Formula	Symmetry	Case	Functional	Remark	Result
ditungsten carbide	P-31m	vacancy-assisted Re migration, replacing tungsten, with a tungsten-site vacancy as its partner	RPBE on r2SCAN geometries	not checked against measurements; activation energies built on it missed their lab check	migration energy along [001] 2.75 eV; upper-bound activation energy for migration in three dimensions 3.14 eV; highest saddle-point energy for solute jumps, relative to the most stable solute–vacancy pair 2.72 eV
5-atom Zn cluster on TiN(111) capped by 1 ML NH occupying the N sites of the following layer	-	most stable isomer not lying flat on the surface	r2SCAN+rVV10	an idealized termination	shortest intracluster Zn–Zn distance 2.40 Å; shortest adsorbate–N(surface) distance 2.06 Å; cluster net charge from Bader analysis 0.51 e; Σm_Hirshfeld over the cluster atoms (spin only) 0.7 Bohr magnetons; cluster adhesion energy referenced to the unrelaxed gas-phase cluster in its supported shape (positive means bound) 1.59 eV
tantalum nitride	P-62m	Zr in solid solution, element-rich limits at μi = μi(pure element) or where a vacancy formation energy reaches zero, other compounds neglected	PBEsol on r2SCAN geometries	the same calculation in r2SCAN missed its lab check; may not be converged with the cell's size; this route is in doubt	Q (V_Ta mechanism, equilibrium, Ta-rich, from the most stable site) 6.80 eV; activation energy for Ta-vacancy-mediated diffusion at equilibrium under N-rich conditions, referenced to the most stable site 4.11 eV
the reaction HCOOH* → COOH* + H* on Ru(10-15) precovered with 1.8 PhEt per nm²	-	1.69 nm² cell, PhEt: ethylbenzene	harmonic transition-state theory on RPBE//rev-vdW-DF2	the saddle is mainly another motion than the bond's breaking	log10(k_rev/s⁻¹) at 300 °C, per site at unit coverages 4.3